At the HSE06 level, Rb2PmHoS4 (P2/m, No. 10) (remark: 4f levels left out) shows a calculated least direct gap of 3.14 eV.
According to r2SCAN, CaYPd4Ga2 (P-6m2, No. 187) has a volume of 18.9 Å³/atom.
At the r2SCAN level, CaAg11Zn (C2/m, No. 12) shows an interband ε2 (3 eV) of 1.8 and an interband ε2 (5 eV) of 4.2.
At the r2SCAN level, Gd3Mg3Hg2Zn (P-62m) shows a states at the Fermi level per eV per atom of its element (Gd 5d) of 0.95, a states at the Fermi level per eV per atom of its element (Gd 4f) of 0.037, a states at the Fermi level per eV per atom of its element (Hg 5d) of 0.022 and a states at the Fermi level per eV per atom of its element (Zn 3d) of 0.005.
At the r2SCAN level, SmAuPb (P6_3/mmc, No. 194) shows a resistivity times mean free path along worst axis of 45.0 ×10⁻¹⁶ Ω m².
According to r2SCAN, recoil-free γ-ray resonance absorption by ruthenium-99 in Ba2CaRuO6 (Fm-3m, No. 225) has an isomer shift against Ru metal (Ru) of 0.35 mm/s and a quadrupole coupling (Ru) of 0.00 mm/s.
At the r2SCAN level, Na3NiMn3S8 (R-3m, No. 166) shows a states at the Fermi level of 0.38 per eV per atom.
According to r2SCAN+rVV10, Tl2PuSnSe4 (P2/m, No. 10) has a formation energy of -0.91 eV/atom.